r2SCAN gives monoclinic ZrO2, space group P21/c, with Y on 12.5% and Mo on 6.25% of cation sites (stress-free, one quasi-random Zr26Y4Mo2O64 cell) (remark: not checked against measurements) a ΔE vs. Pca2_1 of -32.5 meV per formula unit.
B2GP-PLYP-D3(BJ)//ωB97X-D3(BJ) gives the gas-phase dissociation ClF → Cl + F (remark: not checked against measurements) a 0 K bond dissociation energy of 2.43 eV.
PBEsol predicts that tetragonal tungsten silicide (WSi2) (space group I4/mmm) (C11b structure, in tension along [101], other stresses relaxed) (remark: the same calculation in r2SCAN missed its lab check; in r2SCAN an instability sets in before the peak) has a tensile σ_ideal (first true-stress peak) of 37.4 GPa.
ωB97X-D3(BJ) gives gaseous HfCl2⁻ (doublet, anion of: hafnium dichloride) a center-to-ligand Hf-Cl separation of 2.412 Å and a θ(Cl–Hf–Cl) of 180 deg.